Calculated properties

At the GGA-PBEsol level, the (010) surface of HfWN2O2 (Pc) (10.1 Å film) shows a mean nearest-neighbour distance of 1.921 Å, a distance between the top and bottom atomic planes of the slab of 9.689 Å and a shortest interatomic distance of 1.767 Å.
At the GGA-PBE level, the tetragonal rutile SnO2(101) surface (10.8 Å thick) shows a theoretical energy band gap of 0.63 eV. When bulk SnO2 (rutile, P42/mnm) is measured, the band gap is 3.5 eV.